{"compound": "NbW intermetallic", "space_group": "Cmmm", "method": "PBEsol", "density of states N(E) averaged over approximately E_F ± 0.2 eV [states/eV per atom]": 0.656, "⟨v_F⟩ [10⁵ m/s]": 7.187}
{"compound": "SrPbZr2O6", "space_group": "I4mm", "system": "on the lattice of SrPbTi2O6", "method": "optB88-vdW", "m_e* [m_e]": 0.37}